Simulation summary

Task: estimate the ωB97M-V/SMD//B3LYP-D4 with no outer waters result for [Sn(SO₄)₂]²⁻(aq) (distorted pyramidal, with the ion at the apex, singlet, ligand bound by 4 sulfuryl O; ligand, in any protonation state: sulfate).
Answer: IAO charge on Sn 1.15 e and mean intrinsic atomic orbital (IAO) charge per SO₄ ligand -1.57 e